First-principles data

Sc₂Rh₄Pd₂B (space group #139) by MACE-MPA-0 (machine-learned potential) -> elastic stiffness coefficient c44 67.22 GPa, Poisson's ratio (Voigt–Reuss–Hill average) 0.332, longitudinal acoustic velocity (polycrystalline average) 5.358 km/s, transverse sound velocity vt of the polycrystalline aggregate 2.687 km/s, elastic-constant Debye temperature TD 366.1 K
Pt₂PbSi₂ (space group #194) by MACE-MPA-0 (machine-learned potential) -> elastic stiffness coefficient c44 41.06 GPa, Poisson's ratio (Voigt–Reuss–Hill average) 0.385, longitudinal acoustic velocity (polycrystalline average) 3.488 km/s, transverse sound velocity vt of the polycrystalline aggregate 1.507 km/s, elastic-constant Debye temperature TD 191.1 K